DFT results

1. RhCa2 (Fm-3m), (111)-oriented surface, 15.7 Å thick layer: PBEsol WF 2.65 eV
2. InLa7 (Fm-3m), neutral In vacancy, La-rich environment, 32 atoms per supercell: r2SCAN+SOC (remark: doubtful) defect formation enthalpy ΔHf 0.91 eV